First-principles data

- Sb3AsSe6 [P21/m], sheet, 2 layers: rVV10 ionization potential 5.02 eV
- K3BP2 [C2/c, #15], (110) face, film 18.5 angstroms in thickness: HISS ionization potential 3.34 eV
- RhAsTe [P2_1/c, #14], (010) face, film 12.3 angstroms in thickness: v2-sregTM ionization potential 4.89 eV
- Ni2Ge3O8 [C2/m, #12], (100) face, film 4.7 angstroms in thickness: r2SCAN ionization potential 5.93 eV
- AlBNP [P3m1, #156], (11-20) face, film 7.9 angstroms in thickness: LDA ionization potential 5.38 eV
- ordered Mg0.5Zn0.5S0.75Te0.25 [Cm, #8], (010) face, film 10.0 angstroms in thickness: PBEsol ionization potential 5.87 eV
- In3N2P [Imm2, #44], (100) face, film 3.7 angstroms in thickness: PBEsol ionization potential 5.40 eV
- Al2In3N4As [R3m, #160], (11-20) face, film 3.5 angstroms in thickness: r2SCAN+SOC ionization potential 5.66 eV
- Nb2BaO6 [Pbam, #55], (100) face, film 12.1 angstroms in thickness: HSE06 ionization potential 6.80 eV
- ZrS2I2 [C2/m, #12], ultrathin sheet, 2L: r2SCAN+D3(BJ) ionization potential 6.27 eV
- ordered Mg0.8Cd0.2Te [R3m, #160], (11-20) face, film 4.6 angstroms in thickness: SCAN ionization potential 6.06 eV
- Bi2Se3 [P2_1/m, #11], (100) face, film 7.2 angstroms in thickness: WC ionization potential 5.61 eV
- BaGeO3 [P2_12_12_1, #19], (100) face, film 4.6 angstroms in thickness: HSE12 ionization potential 7.07 eV
- Bi2Sb2S3Se3, P substituting for Sb (6-fold site) in a sheet, 1 in 12: PBEsol (remark: doubtful) ionization potential 5.50 eV
- AlSiTe [R-3m, #166], ultrathin sheet, 2L: LDA ionization potential 4.75 eV
- NbK3Se2Te2 [Fmm2, #42], (110) face, film 8.1 angstroms in thickness: r2SCAN+D3(BJ) ionization potential 5.43 eV